According to LAK on r2SCAN geometries, a Zn atom (bonded to 4 O; 3.97 Å from the defect) at interstitial H (charge -1; as a hydroxyl; nearest metals Zn at 2.2 Å, In at 2.5 Å, In at 2.7 Å, Ga at 3.3 Å and Ga at 3.3 Å) in non-crystalline In–Ga–Zn oxide with [In]:[Ga]:[Zn] = 3:1:2 (remark: such values missed their lab check; a learned potential made the glass; the structure isn't a minimum in HSE06; it may ionize in a larger cell; metals trap two of the electrons, and in HSE06 such forms are almost never as stable as charge +1; includes a lasting rearrangement of the glass) has a quadrupole coupling C_Q of ⁶⁷Zn of 23.4 MHz.

At the DFT (r2SCAN) level, a Zn atom (bonded to 5 O and 1 H; to 6 O without the defect; 2.04 Å from the defect) at an O vacancy holding two H (charge 0; as two H on metals; the missing O was bonded to 1 Ga and 3 Zn; nearest metals Ga at 1.8 Å, Zn at 2.0 Å, Zn at 2.2 Å, Zn at 2.2 Å and Ga at 3.0 Å) in non-crystalline In–Ga–Zn oxide with [In]:[Ga]:[Zn] = 1:3:2 (remark: such values missed their lab check; a learned potential made the glass) shows a quadrupole coupling C_Q of ⁶⁷Zn of 11.8 MHz and a field-gradient asymmetry η of 0.44.